First-principles data

With PET-OMAD-S (machine-learned potential), we obtain for trigonal SiC₂ (space group P-3m1) a lowest Γ-point phonon frequency excluding acoustic modes (imaginary reported as negative) of 186.7 cm⁻¹.
Calculations on cubic TiCoF₆ (space group Fm-3m) (-1.5% biaxial strain in the (001) plane) with MACE-MPA-0 (machine-learned potential) (remark: not the ground state) yield a total energy per atom referenced to zero strain of 4.452 meV per atom and an avg. in-plane stress (+ = tension) of -3.280 GPa.
With PBE+rVV10L, we obtain for orthorhombic Mo₃WS₆Se₂ (space group Pmm2) (remark: doubtful) an effective mass of electrons of 0.59 m₀.
With SevenNet-l3i5 (machine-learned potential), we obtain for orthorhombic Pt₄GeSi₃ (space group Pmn2₁) a lowest Γ-point phonon frequency excluding acoustic modes (imaginary reported as negative) of -40.15 cm⁻¹.